Computed values

* hexagonal strontium calcium tin silicide Sr<sub>3</sub>Ca<sub>3</sub>SnSi<sub>2</sub> (space group P-62c): GAM cell volume per atom 33 Å³/atom
* hexagonal barium calcium nickel germanide BaCaNi<sub>4</sub>Ge<sub>2</sub> (space group P-6m2), (11-20) surface, slab thickness = 4.1 Å: r²SCAN+rVV10 (remark: doubtful) D(E) averaged from about 0.2 eV below to about 0.2 eV above E<sub>F</sub> 0.436 states/eV per atom
* monoclinic cobalt nickel indium antimonide CoNiInSb (space group P2<sub>1</sub>), (100) surface, slab thickness = 19.4 Å: WC (remark: doubtful: it includes the strain energy of another functional's geometry) surface energy per unit area 0.9 J m⁻²
* monoclinic K<sub>3</sub>BP<sub>2</sub> (space group C2/c), (110) surface, slab thickness = 18.5 Å: LDA computed electronic band gap 1.3 eV
* orthorhombic CaMgIn intermetallic (space group Pnma), (001) surface, slab thickness = 4.4 Å: GGA-PBEsol surface energy per unit area 0.8 J m⁻²
* monoclinic calcium niobium oxide Ca<sub>2</sub>Nb<sub>2</sub>O<sub>7</sub> (space group C2/m): MACE-MPA-0 (machine-learned potential) (remark: without LO-TO splitting) highest phonon wavenumber at q = 0 (without LO–TO splitting) 768 cm-1
* W4STe7 (space group P3m1), neutral Te vacancy (site 3 of 7), 36-atom cell, from the pure elements: r²SCAN+rVV10 E<sub>form</sub> 2.7 eV
* orthorhombic MgHg<sub>2</sub>SSe<sub>2</sub> (space group Cmc2<sub>1</sub>), (010) surface, slab thickness = 7.3 Å: r²SCAN+D3(BJ)-ATM CBM depth below vacuum 4.4 eV
* tetragonal ordered Ba<sub>0.5</sub>Ca<sub>0.5</sub>Au (space group P4/mmm), Hf atom occupying a Ba lattice site, 1 out of 8: GGA-PBEsol D(E) averaged from about 0.4 eV below to about 0.4 eV above E<sub>F</sub> 0.613 states/eV per atom
* orthorhombic lutetium indium oxide LuInO<sub>3</sub> (space group Pnma): HISS+SOC computed electronic band gap 5.0 eV
* trigonal ZrTi<sub>3</sub>C<sub>2</sub>S<sub>2</sub> (space group P3m1), neutral Zr vacancy, 32-site supercell: r²SCAN D(E) averaged from about 0.4 eV below to about 0.4 eV above E<sub>F</sub> 0.323 states/eV per atom
* Sn3PtS6Se2 (space group P3m1), neutral Pt-on-S antisite (site 2 of 6), 36-atom cell, from the pure elements: rMS-RPBEl (remark: doubtful: it includes the strain energy of another functional's geometry) E<sub>form</sub> 1.1 eV
* monoclinic zirconium titanium tin sulfide ZrTiSn<sub>2</sub>S<sub>8</sub> (space group P2/m), P atom occupying a S lattice site (next to 2 Sn and 1 Ti), 1 out of 16: HSE06+D3(BJ) (remark: doubtful: it includes the strain energy of another functional's geometry) ΔE<sub>sub</sub> 2.6 eV
* hexagonal Ca<sub>3</sub>SiO<sub>5</sub> (space group P6<sub>3</sub>mc), neutral Ca vacancy, 36-atom host supercell, chemical potentials taken from the elemental phases: r²SCAN E<sub>form</sub> 7.9 eV
* cubic niobium ruthenium boride Nb<sub>2</sub>Ru<sub>6</sub>B (space group Fm-3m), (111) surface, slab thickness = 4.5 Å: r²SCAN surface energy per unit area 2.7 J m⁻²
* Ta10Ge5Si (space group F222), Zr substituting for Ta (4-fold site), 1 in 20: r²SCAN D(E) averaged from about 0.4 eV below to about 0.4 eV above E<sub>F</sub> 0.318 states/eV per atom
* Ba2Pd6GaAl (space group R-3), (11-20) surface, 6.6 Å film: HISS computed electronic band gap 0.0 eV
* tetragonal lanthanum platinum rhodium germanide LaPtRhGe<sub>2</sub> (space group P4/nmm), (100) surface, slab thickness = 8.5 Å: LDA D(E) averaged from about 0.2 eV below to about 0.2 eV above E<sub>F</sub> 0.660 states/eV per atom
* MoNiAl10 (space group R-3), Li substituting for Ni, 1 in 4: HSEsol D(E) averaged from about 0.4 eV below to about 0.4 eV above E<sub>F</sub> 0.378 states/eV per atom
* La5SnGe2 (space group Fmmm), neutral Ge vacancy, 32-atom cell: GGA-PBEsol (remark: doubtful: this method may have relaxed the cell to another structure than the given one) D(E) averaged from about 0.4 eV below to about 0.4 eV above E<sub>F</sub> 1.226 states/eV per atom
* rhombohedral BiSbSeTe<sub>2</sub> (space group R-3m): MS0 computed direct band gap 0.180 eV
* monoclinic Pd<sub>4</sub>AuSn intermetallic (space group C2/m), (110) surface, slab thickness = 14.2 Å: HSE vacuum work function 4.7 eV
* D019 Ti<sub>3</sub>In, Nb atom occupying an In lattice site, 1 out of 6: LDA D(E) averaged from about 0.4 eV below to about 0.4 eV above E<sub>F</sub> 1.327 states/eV per atom
* tetragonal MgAu<sub>6</sub> intermetallic (space group P4/mmm), Li atom occupying an Au lattice site (8-fold site), 1 out of 24: r²SCAN ΔE<sub>sub</sub> -0.8 eV
* orthorhombic titanium tantalum niobium carbide TiTa<sub>4</sub>NbC<sub>6</sub> (space group Pmm2), Sn atom occupying a Nb lattice site, 1 out of 4: GGA-PBEsol D(E) averaged from about 0.4 eV below to about 0.4 eV above E<sub>F</sub> 0.312 states/eV per atom
* tetragonal VW<sub>7</sub>Mo<sub>4</sub>Pd<sub>4</sub> intermetallic (space group I4mm): PET-MAD-S 1.6 (machine-learned potential) Hill shear modulus 78.66 GPa, isotropic Young's modulus in the Voigt–Reuss–Hill (VRH) scheme 211.2 GPa, maximum zone-centre vibrational frequency of the computational cell 245.8 cm-1, mixing energy relative to V<sub>2</sub>MoPd and W<sub>2</sub>MoPd in the P4/nmm structure 3.684 meV/atom, Voigt-Reuss-Hill Poisson ratio ν<sub>VRH</sub> 0.342, polycrystalline longitudinal sound velocity 4.772 km s⁻¹
* InSbO<sub>3</sub>, Hg atom occupying an In lattice site in a sheet, 1 out of 6: HSE (remark: doubtful: a hybrid seldom loses a moment, so this one has probably kept a false state from its start) computed widest gap in the density of states around E<sub>F</sub> 3.933 eV, computed E<sub>gap</sub> (HOMO-LUMO) 0.000 eV, total magnetic moment per cell 0.000 μB, highest spin moment of any atom 0.000 μB
* hexagonal BaY<sub>3</sub>Ru intermetallic (space group P6<sub>3</sub>/mmc), neutral Ba vacancy, 30-atom host supercell, chemical potentials taken from the elemental phases: HSE (remark: doubtful: it includes the strain energy of another functional's geometry) E<sub>form</sub> 1.4 eV
* monoclinic Ba<sub>2</sub>ZnNAs (space group P2<sub>1</sub>/m), (010) surface, slab thickness = 4.1 Å: GGA-PBEsol CBM depth below vacuum 1.5 eV
* La2Zr3Zn2 (space group R3m): r²SCAN cell volume per atom 25 Å³/atom
* gallium phosphide GaP, Cl atom occupying a P lattice site, 1 out of 16: r²SCAN ΔE<sub>sub</sub> 2.4 eV
* cubic lithium copper manganese sulfide LiCu<sub>3</sub>MnS<sub>4</sub> (space group P-43m): OFR2 D(E) averaged from about 0.4 eV below to about 0.4 eV above E<sub>F</sub> 0.438 states/eV per atom, DOS spin polarization near E<sub>F</sub> 93.59 %, highest spin moment of any atom 2.988 μB